| formula | symmetry | case | method | result | expt. |
|---|---|---|---|---|---|
| zinc-blende ZnS | - | -3% biaxial strain in the (001) plane | HSE06 | calculated smallest direct gap 3.507 eV | ZnS (sphalerite, F-43m): band gap 3.8 eV (p-type) |
| Mg3Sn2S2 | R-3m | - | r2SCAN | lowest optical phonon at the zone centre (negative if imaginary) -66.78 cm⁻¹ | - |